r²SCAN ΔSCF predicts that substitutional Ir on the Zr site in baddeleyite (ZrO2) (charge -3, atom: Ir with 4 O at 2.00 to 2.08 Å and 2 Zr at 2.68 to 2.78 Å, part of the defect) (remark: such values missed their lab check, which had only other elements; the frozen core may make Ir's shifts too large) has a core-level Ir 4f binding-energy shift (relative to Ir on Zr's site at charge -1) of -2.01 eV, an initial-state part of the Ir 4f shift (relative to Ir on Zr's site at charge -1) of -1.56 eV and a final-state (screening) part of the Ir 4f shift (relative to Ir on Zr's site at charge -1) of -0.45 eV.

rev-vdW-DF2 gives the band of the scissor of NH2 bonded to Si (one mode per cell) at the reacting site after the step N-Hf(NH2)(NMe2)2* + NH3 → N-Hf(NH2)2(NMe2)* + HNMe2 (earlier: Hf(NMe2)4 binds at N-H and loses NMe2 as HNMe2, then NH3 replaces the grafted group's NMe2 with NH2, releasing HNMe2) on β-Si3N4(0001) with NH2 and NH coverages of 6.0 and 6.0 nm⁻² (1.5 nm² cell) (remark: not checked against measurements; the product may have lower forms) an infrared intensity (per cell, field normal to the surface) of 3.1 km/mol.

HSE06 gives the C-site vacancy in the interface region of SiO2 on a 4H-SiC(1-100) substrate (3.8 Å into the 4H-SiC from interface 2, at a site bonded to 4 Si) (remark: one site in one model; this method missed its lab check; includes rebonding) a vertical level above valence band of 4H-SiC (charge 0 to -1) of 3.27 eV, a relaxation energy after the vertical transition (charge 0 to -1) of 0.57 eV, a vertical level above valence band of 4H-SiC (charge -1 to 0) of 2.03 eV, a relaxation energy after the vertical transition (charge -1 to 0) of 0.66 eV and a mass-weighted displacement ΔQ between the charge states (0/-1) of 5.7 amu^½ Å.

HISS + transition-state theory with a kT/h prefactor predicts that a non-defective O atom near the SiO2/Si(110) interface (0.6 Å into the amorphous SiO2 from interface 2, total charge +1, reaction: H in a bond of the channel → H on the interface's O) (remark: one path at one site in one model; may include a change elsewhere in the stack; not checked against measurements) has a log10 of the zero-point-corrected forward rate per second (at 125 °C) of -5.7, a log10 of the zero-point-corrected forward rate per second (at 400 °C) of 2.2, a log10 of the zero-point-corrected reverse rate per second (at 125 °C) of -2.9 and a log10 of the zero-point-corrected reverse rate per second (at 400 °C) of 3.8.

r²SCAN+rVV10//rev-vdW-DF2 gives the reaction HCOOH* → HCO* + OH* on Rh(111) precovered with 1.9 acac per nm² (1.57 nm² cell, acac: acetylacetonate) (remark: the same calculation in rev-vdW-DF2 missed its lab check on clean surfaces' barriers; the slab's lower magnetic state isn't used) an activation barrier from the adsorbed reactant of 0.34 eV and a reverse activation barrier from the separately adsorbed products of 0.54 eV.

transition-state theory with Eckart tunneling on PBE0-D3(BJ)//ωB97X-D3(BJ) gives the gas-phase protolysis Cu(P(CH3)3)Cp + HCl → Cu(P(CH3)3)Cl + CpH (remark: the same calculation in ωB97M-V missed its lab check on rates) a log10 of the rate constant in cm³ molecule⁻¹ s⁻¹ (100 °C, high-pressure limit) of -12.5, a log10 of the rate constant in cm³ molecule⁻¹ s⁻¹ (200 °C, high-pressure limit) of -12.8, a log10 of the rate constant in cm³ molecule⁻¹ s⁻¹ (300 °C, high-pressure limit) of -12.9 and a log10 of the rate constant in cm³ molecule⁻¹ s⁻¹ (400 °C, high-pressure limit) of -13.0.

HSE06-D3(BJ)//r²SCAN+rVV10 with a ωB97M-V cluster correction gives the etch step (*NH)(*O)2SiF + HF(g) + H2O(g) → (*NH)(*O)SiF2 + *OH + H2O(g) (HF breaking the Si-O back bond, with H2O as the proton's relay; NH in place of one of the site's O neighbours) on hydroxylated α-cristobalite SiO2(101) (4.9 OH/nm², single silanols) (1.63 nm² cell) (remark: r2SCAN+rVV10 missed its lab check on barriers) an activation barrier (from the adsorbed state) of 1.35 eV, a transition-state energy (relative to the separated reactants) of 0.12 eV and a reverse barrier (from the adsorbed products) of 0.59 eV.

r²SCAN on r²SCAN+rVV10 geometries predicts that an isolated slab with 6 metal-atom layers built from bulk P42/nmc HfO2 in the (101) orientation (indexed on a 3.6 × 3.6 × 5.2 Å cell, with 2 H2O taken up on each face, doped with 1 La for Hf and 1 interstitial H per 45 Å² cell, dopants in the second cation layer at the face with the lower vacuum level before doping) (remark: not checked against measurements; the doped film is only metastable) has a solution energy (taking up hexagonal La2O3 and H2O and giving off monoclinic HfO2) of -0.355 eV per La.

DD-PBE0 on r²SCAN geometries predicts that an interstitial Fe impurity in hydrogenated silicon nitride dielectric (amorphous SiN:H, [H] = 20 at.%) (charge +1, Fermi level at mid-gap, mean over cells' lowest sites) (remark: not checked against measurements; the glass is a bond-switching model; the glass settled further in some cells) has a solution energy (against a free Fe atom) of -1.68 eV.

HSE06 gives a Ge dangling bond (backed by three O) near the interface of GeO2 on Ge(001) (3.7 Å into the amorphous GeO2 from interface 2, total charge 0, reaction: Ge• + H2O → Ge-OH + H) (remark: one path at one site in one model; the released atom ends up bonded, not free; the reactants have a lower arrangement; not checked against measurements) a forward barrier of 1.69 eV and a reaction energy (final less initial state) of 0.08 eV.

r²SCAN with HSE06 band edges predicts that H on Se's site in MgZn7Se8 (F-43m) (an ordered alloy, on the 16e site with 3 Zn + 1 Mg neighbours at a mean 2.47 Å) (remark: such peaks were too low in GaN; this method missed its lab check on levels) has an emission peak if radiative (hole capture at charge -1) of 0.68 eV.

rev-vdW-DF2 gives SiClCH2CHCH2* dissociation to SiCH2CHCH2* and Cl* on NiSi(010) with mixed Ni/Si termination (indexed with b < a < c) a Si-Cl distance in the transition state (breaking bond) of 2.60 Å, a magnitude of the transition state's imaginary frequency (rigid slab) of 65 cm-1, a net Bader charge on the adsorbate in the transition state of -1.41 e and a zero-point correction to the forward barrier of -0.02 eV.

r²SCAN+rVV10 predicts that MoO2Cl2 adsorbate on Si(111) with a complete Si–F termination layer (coverage 0.87 per nm², intact) (remark: an idealized termination) has a deformation energy of the surface of 0.20 eV, a deformation energy of the adsorbate of 0.03 eV, an interaction energy of the deformed adsorbate and surface of -0.69 eV, a nonlocal dispersion term of the adsorption energy of -0.35 eV, a zero-point energy change on adsorption of 0.02 eV and a highest harmonic wavenumber of the adsorbate of 1035 cm-1.

a mean-field microkinetic model on r²SCAN+rVV10//rev-vdW-DF2 (worse than guessing on published processes) gives thermal ALD of Mo on Mo(111) from Mo(N(CH3)2)4, then H2O (doses: 10 Pa for 2 s then 100 Pa for 10 s, with 5 s purges) (remark: this model missed its lab check; the model has no sink for the precursor's carbon, so any that stays limits growth; saturation is unsure, as dense layers rebuild the surface; self-limited growth, with solid MoO2 favoured) a net Mo growth per cycle (300 °C) of 1.1 atoms/nm².

HSE06 predicts that a S-vacancy complex in Ge (net spin 1 μB at charge -1 and 0 μB at charge -2) (remark: less sure for a partly filled level; depends on the cell's size) has a transition level above valence band (-1/-2) of 0.45 eV and a transition level below conduction band (-1/-2) of 0.34 eV.

r²SCAN gives an O atom (bonded to 1 Ga and 2 Zn; 2.56 Å from the defect) at an O vacancy holding one H (charge -1; as H on metal; the missing O was bonded to 2 Ga and 1 Zn; nearest metals Ga at 1.7 Å, Zn at 1.9 Å, Ga at 2.5 Å, Zn at 3.2 Å and Ga at 3.3 Å) in In-Ga-Zn oxide (amorphous, 1:3:6 metal atomic ratio) (remark: such values missed their lab check; a learned potential made the glass; it may ionize in a larger cell; metals trap two of the electrons, and in HSE06 such forms are almost never as stable as charge +1; the sign means little, as η is near 1) a quadrupole coupling C_Q of ¹⁷O of -3.13 MHz and a field-gradient asymmetry η of 0.95.

HSE06-D3(BJ)//r²SCAN+rVV10 predicts that the reaction Hf(Me2amd)2* + 2 F* → Hf vacancy + HfF2(Me2amd)2(g) (Me2amd = N,N'-dimethylacetamidinate) at a top Hf atom (originally bonded to 6 F) on HfF4(-111) (1.78 nm² cell) (remark: not checked against measurements) has a desorption energy of the etch product of 4.03 eV.

HSE06 on r²SCAN geometries predicts that Zn2SnO4 (P4122) with 12.5% Ta substitution for Zn (3.1×10²¹ cm⁻³) (periodic array of neutral dopants, site beside 6 O, at the undoped r2SCAN lattice, site symmetry 1, no spin-orbit coupling) (remark: not checked against measurements) has a calculated mean energy of the majority-spin Ta d level in the gap (above the valence band edge) of 3.65 eV, a calculated bottom of the majority-spin Ta d level in the gap (above the valence band edge) of 3.53 eV, a calculated top of the majority-spin Ta d level in the gap (above the valence band edge) of 3.73 eV, a filling of the majority-spin Ta d level in the gap of 100 % and a share on Ta of the majority-spin Ta d level in the gap of 73 %.

LDA gives layered hexagonal (held flat) AlN with O on 6.25% of the anion sites and compensating vacancies on 2.08% of the cation sites (clamped to the wurtzite phase's (0001) plane at -1% biaxial strain, Al47N45O3 cell) (remark: not checked against measurements) an energy relative to the wurtzite film of 452.1 meV per formula unit.

HSE06 predicts that substitutional Mo on the Al site in AlAs has a distance from the Mo atom to its nearest neighbour, As (charge +1) of 2.46 Å, a displacement of the Mo atom from the lattice site (charge +1) of 0.08 Å, a distance from the Mo atom to its nearest neighbour, As (charge 0) of 2.49 Å, a displacement of the Mo atom from the lattice site (charge 0) of 0.05 Å, a distance from the Mo atom to its nearest neighbour, As (charge -1) of 2.52 Å and a displacement of the Mo atom from the lattice site (charge -1) of 0.00 Å.

LC-ωPBE-D3(BJ)/SMD//B3LYP-D4 gives the aqueous reaction of HF2⁻ and NH4⁺ with Si(NH2)2(OH)-N(SiH3)2 (a model cluster for Si3N4) that breaks the Si–N bond (3 further explicit waters, etchant at 1 mol/L, its parts already together, associative path) (remark: this method missed its lab check) a Gibbs energy of the third intermediate relative to the separated reactants (adduct, 25 °C) of -62.8 kJ/mol, a Gibbs energy of the fourth transition state relative to the separated reactants (H transfer, 25 °C) of -2.5 kJ/mol, a Gibbs energy of the fourth intermediate relative to the separated reactants (adduct, 25 °C) of -7.9 kJ/mol, a Gibbs energy of the fifth transition state relative to the separated reactants (H transfer, 25 °C) of 15.0 kJ/mol, a Gibbs energy of the fifth intermediate relative to the separated reactants (adduct, 25 °C) of 0.7 kJ/mol and a Gibbs energy of the sixth transition state relative to the separated reactants (Si-N breaks, 25 °C) of 18.6 kJ/mol.

PBEsol predicts that B at the Σ11 (113)[1-10] symmetric tilt grain boundary in fcc Au (one solute atom per 0.71 nm²) (remark: only its sign in r2SCAN was checked against measurements) has a Rice-Wang change in the work of separation per solute atom (negative if embrittling) (solute at its most stable site on either fracture surface) of -0.29 eV.

binary-encounter-Bethe (BEB) theory on G0W0 levels//ωB97X-D3(BJ) predicts that gaseous GaCl2(SMe) (name: dichloro(methanethiolato)gallium) (remark: not checked against measurements) has a total electron-impact ionization cross section at 12 eV of 0.438 Å², a total electron-impact ionization cross section at 15 eV of 2.52 Å², a total electron-impact ionization cross section at 20 eV of 6.45 Å², a total electron-impact ionization cross section at 30 eV of 11.6 Å², a total electron-impact ionization cross section at 50 eV of 15.4 Å² and a total electron-impact ionization cross section at 70 eV of 16.0 Å².

r²SCAN gives dissolved Cr in TiSi2 (Cmcm) (rich limits set by the pure elements or spontaneous vacancies, ignoring other compounds) (remark: not checked against measurements) an equilibrium activation energy of diffusion as an interstitial, from its most stable site (Ti-rich) of 5.01 eV and an equilibrium activation energy of diffusion as an interstitial, from its most stable site (Si-rich) of 4.76 eV.

HSE06 gives a vacancy on the Ga sublattice next to substitutional Zr on the Ga site in monoclinic Ga2O3 (on the Ga site with 4 O neighbours at a mean 1.84 Å and the Ga site with 4 O neighbours at a mean 1.84 Å, net spin 2 μB at charge +2 and 1 μB at charge +1) (remark: the same atoms are lower as another defect; one charge is never the lowest (negative U); the pair isn't bound at some charges; the carrier changes its orbital on the way; one vibration describes it poorly; such barriers missed their lab check, and real ones can be far lower) a Marcus capture barrier (electron capture at charge +2) of 0.12 eV.

HSE06 on r²SCAN geometries predicts that an O atom (bonded to 1 In, 1 Ga and 2 Zn; 2.75 Å from the defect) at interstitial H (charge +1; as a hydroxyl; nearest metals Zn at 2.3 Å, Zn at 2.5 Å, Ga at 2.7 Å, Ga at 3.0 Å and In at 3.0 Å) in InGaZnO4 (amorphous, quench rate = 270 K/ps) (remark: such values missed their lab check; a learned potential made the glass) has a quadrupole coupling C_Q of ¹⁷O of -3.24 MHz.

r²SCAN ΔSCF gives an added Y atom (bonded to 5 O at 2.12 to 2.39 Å and 1 Mo at 3.46 Å; 2.4 Å into the amorphous Al2O3 from the electrode's outer plane) at Y on Al's site (2.4 Å into the amorphous Al2O3 from the electrode's outer plane) in a stack of Mo(110)/a-Al2O3/Mo(110) stack with 6.2 extra O atoms per nm² (remark: atoms' shifts narrowly missed their lab check; one small model of the interface; the stack has a lower, rebuilt form; the oxide's binding energies are probably too high) a difference of the Y 3d binding energy from that of gaseous YF3 (the solid's counted from the Fermi level, and the gas's from the vacuum level) of -9.16 eV.

rev-vdW-DF2 gives the band of the bend of SH bonded to Hf and Zn (the 4th highest in wavenumber of 4 such; one mode per cell) at the reacting site after the step S-H* + HfCl4 → S-HfCl3* + HCl on (110) face of zinc-blende ZnS covered with one H2S per outermost zinc atom, with one in three molecules dissociated into SH and H (1.2 nm² cell) (remark: the product may have lower forms; less sure, as it couples to atoms that were held) a harmonic wavenumber of 379 cm-1.

HISS predicts that a regular As-As bond near the Al2O3/As-terminated In0.5Ga0.5As(001) interface (1.2 Å into the In0.5Ga0.5As from interface 2, the lower As-terminated (001) face of In0.5Ga0.5As against Al2O3, total charge 0, reaction: among the atoms of As-As + HF, a step that breaks As-H, As-As and Al-F and forms As-As, As-H, Al-O, Al-F, O-Al and Al-F) (remark: one path at one site in one model; not checked against measurements) has an energy of the initial state relative to the neutral site alone and HF in the gas of -0.78 eV and an energy of the final state relative to the neutral site alone and HF in the gas of -1.75 eV.

ωB97M-V/C-PCM//B3LYP-D4 gives the aqueous cleavage of the Si-Si bond of SiH2-Si on an edge of a ten-atom cage cut from silicon and capped with H, as on a (100) face (a cluster model of silicon) by NH2O⁻ (3 further explicit waters, etchant at 1 mol/L, associative path) (remark: this method missed its lab check) a Gibbs energy of the reactant complex relative to the separated reactants (25 °C) of 25.1 kJ/mol, a Gibbs energy of the first transition state relative to the separated reactants (Si-O forms, 25 °C) of 24.0 kJ/mol, a Gibbs energy of the first intermediate relative to the separated reactants (adduct, 25 °C) of -3.8 kJ/mol, a Gibbs energy of the second transition state relative to the separated reactants (Si-Si breaks, 25 °C) of 29.8 kJ/mol, a Gibbs energy of the second intermediate relative to the separated reactants (with the bond broken and a new group on the center, 25 °C) of -1.6 kJ/mol and a Gibbs energy of the third intermediate relative to the separated reactants (with the bond broken and a new group on the center, 25 °C) of 30.0 kJ/mol.

rev-vdW-DF2 gives the reaction Si2H6* + F* → SiH3SiH2* + HF* on Si-terminated PtSi(011) (axes b < a < c) precovered with 5.1 F per nm² (1.58 nm² cell) (remark: this method missed its lab check on clean surfaces' barriers; the surface itself rearranges; only an estimate, as no saddle converged) a reverse activation barrier from the separately adsorbed products of 1.16 eV.

PBEsol on HSE06 geometries predicts that H in an interstitial position next to H in an interstitial position in theta-Al2O3 (charge -1, spin 1/2, about C1 symmetry, nucleus: O with 1 H at 1.50 Å and 3 Al at 1.84 to 1.92 Å, 1.5 Å from the atom with the most spin) (remark: this charge is never the stable one) has an isotropic ¹⁷O hyperfine coupling a of -117 MHz, an axial ¹⁷O hyperfine coupling b (A∥ = a + 2b) of -34.3 MHz, a quadrupole coupling eQVzz/h of ¹⁷O of -1.04 MHz and a net spin on the atom (in its Voronoi cell) of 0.211 electrons.